Simulation summary

Compound  Space group  Theory  Elastic constant (C44) [GPa]  Elastic constant (C55) [GPa]  Elastic constant (C66) [GPa]  Elastic constant (C15) [GPa]  Elastic constant (C25) [GPa]  Elastic constant (C35) [GPa]
monoclinic MnCaP4O12  C2/c, no. 15  r2SCAN+U  52.8  28.2  25.4  9.3  -7.4  -6.9